According to DFT-LDA, Mg₂Mn₂N [P4/mmm] has a magnetic moment of 0.00 μ_B/atom.
At the GGA-PBEsol level, VSnS₄ [Cmmm] shows a magnetic moment of 0.17 μ_B/atom.
According to DFT-LDA, CoAgAl₂ [P4/mmm] (uniaxial [001] strain of -1%) has a magnetic moment of 0.07 μ_B/atom.
According to GGA-PBEsol, Hf₃VO₈ [P4̄m2] has a magnetic moment of 0.08 μ_B/atom.